Calculated properties

compound	symmetry	system	theory	result
cubic Te1 V3	Pm-3n	-	r2SCAN	NN V–V separation 2.44 Å; closest V–Te contact distance 2.73 Å
(10-14) rhombohedral Mg1 O3 Pd1 surface	R3c	O-terminated, with O and Pd beneath, from the bulk band edges	HSE06	conduction band minimum below the vacuum level 7.32 eV
trigonal Ba2 P1	P-3m1	-	r²SCAN+rVV10	monolayer thickness excluding van der Waals radii 3.40 Å; monolayer strain on release from the crystal 0.0 %; bulk interlayer spacing 8.14 Å; closest interlayer contact distance 5.42 Å
Ba3As4	Fdd2	(100) surface, ending in As over As and 3 Ba, from the bulk band edges	r²SCAN+rVV10	IP 3.19 eV
(010) orthorhombic Cu2 F5 Ni1 surface	Cmcm	terminated by 2 F, with 2 Cu beneath	r2SCAN	specific surface energy 0.29 J/m2
zinc-blende GeSi	-	Cr$_\text{Ge}$ center	r²SCAN with HSE06 band edges	number of unpaired electrons per defect of charge 0 2; number of unpaired electrons per defect of charge -1 3
monoclinic C7 Y4	P2$_1$/c	Al$_\text{C}$ center, 4e (0.3, 0.65, 0.24)	r²SCAN with HSE06 band edges	emission FWHM at 300 K for electron capture in charge state 0 0.35 eV
ScAlN2	Pmc21	(100) surface, ending in ScN over AlN, from the bulk band edges	HSE06	conduction band minimum below the vacuum level -0.46 eV
(11-20) double perovskite La$_2$MgGeO$_6$ surface	-	O-terminated, with O and O beneath	r2SCAN	calculated E$_g$(surface) 3.81 eV
Ag2W2O7	P-1	interstitial H	r²SCAN with HSE06 band edges	charge-state transition level (+1/-1) referenced to the VBM 2.18 eV; charge-state transition level (+1/-1) under the CBM 0.68 eV
tetragonal Gd1 P2 Ru2	I4/mmm	-	r2SCAN	closest Ru–P contact distance 2.34 Å; closest Gd–P contact distance 3.11 Å
Y0.492Ho0.508N	Fm-3m	random alloy	r2SCAN	ΔH$_{mix}$ 1.1 meV/atom; Ω (regular solution model) 0.009 eV per shared site; D$_{calc}$ 8.12 g/cc; volume in excess of the Vegard's law prediction 0.0 %